First-principles data

1. CaMgGe₄O₁₀ (Pmc2₁, no. 26): OFR2 (remark: doubtful: it includes the strain energy of another functional's geometry) mixing energy relative to CaGe₂O₅ and MgGe₂O₅ in the Pbam structure 7.560 meV/atom